{"formula": "a free-standing (001) film of 6 cation layers cut from polar orthorhombic (Pca21) HfO2", "case": "polar axis c, 1×2 cell, with 1 × (F⁻ added on the positive face and O replaced by F on the negative face) per 52 Å² cell", "xc": "HSE06 on r2SCAN+rVV10 geometries", "remark": "not checked against measurements; the k-mesh can miss a band edge", "electron affinity (polarization's negative face) [eV]": 3.16}
{"formula": "a free-standing (011) film of 8 cation layers cut from polar orthorhombic (Pca21) Hf0.5Zr0.5O2", "case": "polar axis c, Hf and Zr in alternate planes, at -1.5% biaxial strain, bare", "xc": "r2SCAN+rVV10", "remark": "not checked against measurements; it may have no barrier to the lower form; only metastable; the k-mesh can miss a band edge", "electron affinity (from the bulk band edge, polarization's positive face) [eV]": 0.69, "electron affinity (from the bulk band edge, polarization's negative face) [eV]": 2.73}